Calculated properties

Q: What does r²SCAN+rVV10 give for a sheet of Zr2TiPdTe8 in Pm (2 layers)?
A: The calculated band gap is 0.00 eV.

Q: What does DFT-r2SCAN give for Ta replacing Sc in Sc$_2$WRh$_9$ in No. 123 (site fraction 1/8)?
A: The density of states within about 0.4 eV of the Fermi level is 0.790 states/eV per atom.

Task: estimate the vdW-DF result for AuF2 in Cmce.
Answer: density of states within about 0.4 eV of the Fermi level 0.502 states/eV per atom

Q: What does DFT-HSE06 give for the (100) surface of Cd2Hg2ZnTe5 in I-4m2 (6.8 Å film)?
A: The calculated band gap is 1.64 eV.

Q: What does HISS give for a neutral native Sr interstitial in Sr$_5$InGa$_5$ in No. 187 (supercell of 33 atoms)?
A: The density of states within about 0.4 eV of the Fermi level is 0.383 states/eV per atom.

Q: What does HSE12s give for the NiCu$_2$ (0001) surface in No. 164 (12.2 Å thin film) (remark: doubtful: the run may have ended in a false, metastable or unconverged electronic or spin state)?
A: The work function is 4.61 eV.

Q: What does DFT (LDA) give for FeCo$_2$Ga$_4$ in No. 139?
A: The density of states within about 0.4 eV of the Fermi level is 0.580 states/eV per atom, the spin polarisation near the Fermi level is -3.93 % and the largest spin moment on one atom is 0.423 μB.

Q: What does DFT-r2SCAN give for the La$_2$Cu$_2$GeSn (11$\bar{2}$0) surface in No. 187 (4.4 Å thin film)?
A: The surface energy is 1.13 J/m2.